Calculated properties

MoP2 (C2/m, #12) ([001] axis strained uniaxially by +1.2%) was studied in DFT (LDA), where its D(E) averaged from about 0.2 eV below to about 0.2 eV above E_F equals 0.209 states/eV per atom, its strain-induced change in total energy equals 2.004 meV/atom and its longitudinal stress in uniaxial tension (+) or compression (−) equals 3.912 GPa.
Hf2ZnAl (Pmmm) was studied in DFT-PBEsol, where its transverse elastic wave velocity in the polycrystal equals 2.238 km s⁻¹ and its elastic-constant Debye temperature T_D equals 285.3 K.
Within SCAN+rVV10, Mg2CoZn3 (R-3m, #166) is found to have a calculated band gap of 0.0 eV.
ordered Na2Li2Hf0.5Ti0.5O4 (P-1, #2) was studied in HSE06+BSE, where its lowest direct exciton binding energy equals 1.411 eV, its energy of the lowest optically active exciton equals 3.466 eV and its refractive index n at 589 nm with electron-hole interaction equals 1.974.
SrPdPb3 (I4mm, #107) was studied in AM05, where its atomic volume equals 29 A^3/atom.
Ti3Au2In (P4/mmm) (at 8 GPa) was studied in DFT-HSE06, where its calculated band gap equals 0.0 eV.
Within r²SCAN+rVV10, WTe2 (P-6m2, #187) (biaxially strained by -1% in the (0001) plane) is found to have an electron band mass of 0.45 m_0.
ordered Al0.25Ga0.75As0.25Sb0.75 (P3m1, #156) (biaxially strained by +2% in the (0001) plane) was studied in PET-OMat-S (machine-learned potential), where its atomic volume equals 29 A^3/atom.
W16AgAu (C2/m, #12) was studied in PET-MAD-S 1.6 (machine-learned potential) (remark: without LO-TO splitting), where its top zone-centre optical mode equals 213 cm⁻¹.
Rh4CuAl5 (P4/mmm, #123) (biaxially strained by -2.4% in the (001) plane) was studied in DFT-r2SCAN, where its strain-induced change in total energy equals 16.87 meV/atom and its direction-averaged in-plane stress σ_ip (positive for tension) equals -8.486 GPa.
NbGa (Pnma, #62) was studied in PET-OMat-S (machine-learned potential), where its atomic volume equals 17 A^3/atom.
Within MACE-MPA-0+D3(BJ) (machine-learned potential), BaSc2HfO6 (P4/mmm) is found to have an atomic volume of 13 A^3/atom.
ordered Mg0.5Hg0.25Cd0.25Se (P3, #143) was studied in PET-OMat-S+D3(BJ) (machine-learned potential), where its VRH shear modulus G equals 14.43 GPa, its E_VRH equals 39.41 GPa, its highest phonon frequency at q = 0 for the cell used in the calculation equals 306.7 cm⁻¹, its energy relative to the ordered P3m1 structure equals 0.572 meV/atom, its ν_VRH equals 0.366 and its polycrystalline longitudinal elastic wave velocity v_l equals 3.647 km s⁻¹.
TiBi2FeO6 (R-3, #148) (biaxially strained by -3% in the (0001) plane) was studied in DFT-PBEsol, where its D(E) averaged from about 0.2 eV below to about 0.2 eV above E_F equals 0.424 states/eV per atom, its DOS spin polarization near E_F equals -98.49 %, its highest spin moment of any atom equals 3.565 μB, its strain-induced change in total energy equals 19.22 meV/atom and its direction-averaged in-plane stress σ_ip (positive for tension) equals -8.244 GPa.
Within DFT-HSE06, VCrPt6 (P-6m2, #187) is found to have a D(E) averaged from about 0.2 eV below to about 0.2 eV above E_F of 0.662 states/eV per atom, a DOS spin polarization near E_F of 47.48 % and a highest spin moment of any atom of 3.499 μB.
Ir2Ni (Cmcm, #63) was studied in AM05, where its D(E) averaged from about 0.2 eV below to about 0.2 eV above E_F equals 1.196 states/eV per atom.
Within DFT-r2SCAN, TlRhS2 (R3m, #160) is found to have an E_form of -0.6 eV/atom.
Within WC, FePt6Ni (P4/mmm, #123) (biaxially strained by +2% in the (001) plane) is found to have a net magnetization of 0.6 μB per atom.
Ti3CoPt2Si3 (P3m1) was studied in DFT-PBEsol, where its atomic volume equals 16 A^3/atom.
PtCo2CuRuAl5 (Cm, #8) was studied in SevenNet-l3i5 (machine-learned potential), where its atomic volume equals 14 A^3/atom.
Within DFT (LDA), ordered Cd0.5Mg0.5Se0.5Te0.5 (Pmn2_1, #31) (with the lattice vectors of HgMgSeTe) is found to have an electron band mass of 0.11 m_0.
Within DFT-HSE06, MnCo2Ga3 (P4/mmm, #123) (remark: doubtful) is found to have a VRH shear modulus G of 62.95 GPa, an E_VRH of 159.2 GPa, an elastic stiffness coefficient c11 of 183.0 GPa, an elastic stiffness coefficient c12 of 73.57 GPa, an elastic stiffness coefficient c13 of 87.38 GPa and an elastic stiffness coefficient c33 of 151.0 GPa.
Within DFT-r2SCAN, RbInI4O12 (C2) (-0.5% biaxial strain in the (001) plane) (remark: doubtful) is found to have a reciprocal of the direction-averaged inverse hole effective mass of 3.034 m_0.
Within SevenNet-l3i5+D3(BJ) (machine-learned potential), CaSnBi2O8 (Cmmm) is found to have an atomic volume of 14 A^3/atom.